Calculated properties

When a neutral magnesium vacancy in Cd1 Mg1 S1 Se1 in P3m1, no. 156 (pure-element reservoirs, 36-atom supercell) is calculated with LDA (remark: doubtful: it includes the strain energy of another functional's geometry), the formation energy E_f is 5.53 eV. We ran LDA on Al1 O4 V1 (100) in I-4m2, no. 119 (slab thickness = 7.4 Å) and found that its calculated lowest direct bandgap is 1.402 eV.